1. Na3P (P213), temperature: 600, bands: hse06, doping: 21: Boltzmann transport at a constant relaxation time (r²SCAN's bands fitted to HSE06's, with spin-orbit coupling) p-type PF_max (600 K, τ = 10 fs) 73.3 μW/(cm K²), peak thermoelectric power factor (PF) for holes along the most favourable axis at 600 K with a constant relaxation time of 10 fs 73.3 μW/(cm K²), p-type power factor anisotropy at 600 K (best-axis peak over worst-axis value at the same doping) 1.0
2. ordered CsHg₀.₅Cd₀.₅Br₃ (Fm3̄m), temperature: 600, bands: hse06, doping: 21: Boltzmann transport at a constant relaxation time (r²SCAN's bands fitted to HSE06's, with spin-orbit coupling) p-type PF_max (600 K, τ = 10 fs) 41.3 μW/(cm K²), peak thermoelectric power factor (PF) for holes along the most favourable axis at 600 K with a constant relaxation time of 10 fs 41.3 μW/(cm K²), p-type power factor anisotropy at 600 K (best-axis peak over worst-axis value at the same doping) 1.0
3. Sr₃PbTe₄ (R3̄m), temperature: 600, bands: hse06, doping: 21: Boltzmann transport at a constant relaxation time (r²SCAN's bands fitted to HSE06's, with spin-orbit coupling) p-type PF_max (600 K, τ = 10 fs) 8.6 μW/(cm K²), peak thermoelectric power factor (PF) for holes along the most favourable axis at 600 K with a constant relaxation time of 10 fs 12.0 μW/(cm K²), p-type power factor anisotropy at 600 K (best-axis peak over worst-axis value at the same doping) 5.8
4. cubic CsCdBr₃, temperature: 600, bands: hse06, doping: 21: Boltzmann transport at a constant relaxation time (r²SCAN's bands fitted to HSE06's, with spin-orbit coupling) p-type PF_max (600 K, τ = 10 fs) 50.0 μW/(cm K²), peak thermoelectric power factor (PF) for holes along the most favourable axis at 600 K with a constant relaxation time of 10 fs 50.0 μW/(cm K²), p-type power factor anisotropy at 600 K (best-axis peak over worst-axis value at the same doping) 1.0
5. Na₃As (Fm3̄m), temperature: 600, bands: hse06, doping: 21: Boltzmann transport at a constant relaxation time (r²SCAN's bands fitted to HSE06's, with spin-orbit coupling) p-type PF_max (600 K, τ = 10 fs) 48.4 μW/(cm K²), peak thermoelectric power factor (PF) for holes along the most favourable axis at 600 K with a constant relaxation time of 10 fs 48.4 μW/(cm K²), p-type power factor anisotropy at 600 K (best-axis peak over worst-axis value at the same doping) 1.0
6. Cu₄Ge₃O₈ (R3̄m), temperature: 600, bands: hse06, doping: 21: Boltzmann transport at a constant relaxation time (r²SCAN's bands fitted to HSE06's, with spin-orbit coupling) p-type PF_max (600 K, τ = 10 fs) 47.6 μW/(cm K²), peak thermoelectric power factor (PF) for holes along the most favourable axis at 600 K with a constant relaxation time of 10 fs 57.3 μW/(cm K²), p-type power factor anisotropy at 600 K (best-axis peak over worst-axis value at the same doping) 2.0
7. Ag₃PSe₄ (Pmn2₁), temperature: 600, bands: hse06, doping: 21: Boltzmann transport at a constant relaxation time (r²SCAN's bands fitted to HSE06's, with spin-orbit coupling) p-type PF_max (600 K, τ = 10 fs) 27.4 μW/(cm K²), peak thermoelectric power factor (PF) for holes along the most favourable axis at 600 K with a constant relaxation time of 10 fs 52.6 μW/(cm K²), p-type power factor anisotropy at 600 K (best-axis peak over worst-axis value at the same doping) 5.0